Simulation summary

AlB2-type UB2 by optB86b-vdW => spin contribution to the U magnetic moment 0.00 μB
α-USi2 by HSEsol => spin contribution to the U magnetic moment 2.25 μB
USi3 in Pm-3m by vdW-DF3-opt2 => spin contribution to the U magnetic moment 0.00 μB
rock salt UO by r²SCAN => spin contribution to the U magnetic moment 1.69 μB